Simulation summary

| Formula | Space group | Case | Functional | Remark | Result | expt. |
|---|---|---|---|---|---|---|
| Zn₂GaAl₃O₈ | Cm | - | LDA | - | calculated band gap 2.16 eV | - |
| Pb2CaI6 | P3m1 | - | LDA | - | CBM effective mass 0.31 m_0 | - |
| Ni₂AsBr | P4̄m2 | +2.4% uniaxial strain along [100] | WC | - | strain energy 2.216 meV per atom; uniaxial stress (tension positive) 1.721 GPa | - |
| La3AgGeS7 | P63 | +1% biaxial strain in the (0001) plane | r²SCAN | - | CBM effective mass 1.07 m_0 | - |
| Ta3CrVC5 | R3m | - | r²SCAN | - | magnetization M 0.19 μB per atom | - |
| Y₂ScInN₄ | Cm | - | PBEsol | doubtful | static k value 56.8 | - |
| L11 NiCu | - | - | PBEsol | doubtful | electronic density of states near the Fermi level (within about 0.2 eV) 0.853 states/eV per atom | - |
| Sc₄In₃N₇ | C2/m | - | r²SCAN | - | cell volume per atom 11.9 Å³ per atom | - |
| La₅NiPb₃ | P6₃/mcm | - | PBE | - | cell volume per atom 32.2 Å³ per atom | - |
| beryllia (BeO) | P4₂/mnm | -2% biaxial strain in the (001) plane | r²SCAN | - | frequency of the lowest Γ-point optical mode (negative values denote imaginary frequencies) 177.3 cm⁻¹; mean electronic dielectric constant ε∞ 2.881 | unstrained BeO (P63mc): electronic permittivity = 2.93 (infrared Lorentz oscillator parameter) |
| SrHfBi₂Sb₄ | P4/mmm | at 1 GPa | PBE | - | cell volume per atom 28.2 Å³ per atom | - |
| Ba6In5N | R-3c | - | PBE+D3 | - | calculated band gap 0.00 eV | - |
| Mn₅Co₄Pt | P4/mmm | - | PBEsol | - | electronic density of states near the Fermi level (within about 0.2 eV) 0.756 states/eV per atom; spin polarization near the Fermi level 74.18 %; maximum site-projected spin moment 3.306 μ_B | - |
| CaNi₃Cr₄O₁₂ | Im3̄ | - | PBE+U | - | cell parameter a 7.381 Å | - |
| Ga₂Al₃PSb₄ | R3m | - | r²SCAN | - | cell volume per atom 27.3 Å³ per atom | - |
| Ba2CaTi3O9 | P-3m1 | - | PBEsol | - | bulk modulus B0 183 GPa | - |
| PbSi7C8 | R3m | -0.5% biaxial strain in the (0001) plane | PBEsol | - | cell volume per atom 11.1 Å³ per atom | - |
| ScSbSe₂Te | - | atomically thin sheet, +2% biaxial strain in its plane | MACE-MPA-0 (machine-learned potential) | without LO-TO splitting | highest phonon wavenumber at q = 0 (without LO–TO splitting) 256 cm⁻¹ | - |
| Fe₈Co₇Ni | P4/mmm | +1% biaxial strain in the (001) plane | PBE | - | cell parameter a 2.875 Å; unit-cell edge length c 22.37 Å; ρ_calc 8.243 g cm⁻³; average nearest-neighbor distance ⟨dNN⟩ 2.465 Å; minimum first-shell distance around Co 2.451 Å; largest Co–ligand distance in the first coordination shell 2.474 Å | - |
| GaB₃N₂P₂ | P3m1 | - | PBE0 | - | calculated minimum direct band gap 1.820 eV | - |
| YSc₂AlN₄ | I4̄m2 | - | PBE | doubtful: it includes the strain energy of another functional's geometry | formation energy per atom -1.55 eV/atom | - |
| HfWAl | P-6m2 | on the lattice of TiWAl | PBEsol | - | electronic density of states at the Fermi level N(EF) 0.377 states/eV per atom; avg. Fermi velocity vF 6.770 10⁵ m/s | - |
| RbAu₃O₂ | P3̄m1 | - | MS2 | - | calculated minimum direct band gap 1.984 eV | - |
| FeCo2Ni4Au | Pmm2 | - | PBEsol | - | electronic density of states near the Fermi level (within about 0.2 eV) 1.017 states/eV per atom; spin polarization near the Fermi level -68.41 %; maximum site-projected spin moment 2.665 μ_B | - |
| NiSnN₂ | P3m1 | - | BLYP | - | formation energy per atom 0.53 eV/atom | - |
| CaLu2ZrCu4 | R-3m | - | MACE-MPA-0 (machine-learned potential) | - | bulk modulus B0 67 GPa | - |
| GeSiO₄ | Cmmm | +0.5% biaxial strain in the (100) plane | PBE | - | frequency of the lowest Γ-point optical mode (negative values denote imaginary frequencies) 187.0 cm⁻¹; mean electronic dielectric constant ε∞ 3.979 | - |
| NaOH | Pbcm | +0.75% biaxial strain in the (010) plane | HSE06@PBE | - | calculated band gap 5.17 eV | - |
| BaSrPCl | P4/mmm | - | PBEsol | - | formation energy per atom -1.65 eV/atom | - |
| Na2Be2O3 | P21/c | +3.38% shear strain between [001] and [010] | PBEsol | - | frequency of the lowest Γ-point optical mode (negative values denote imaginary frequencies) 99.57 cm⁻¹ | - |
| ScPb₂NbO₆ | Amm2 | -1.5% biaxial strain in the (001) plane | WC | - | hole eff. mass (directional harmonic avg.) 0.566 m_0 | - |
| SiSn | R3m | -3% biaxial strain in the (0001) plane | PET-OMat-S (machine-learned potential) | - | cell volume per atom 26.7 Å³ per atom | - |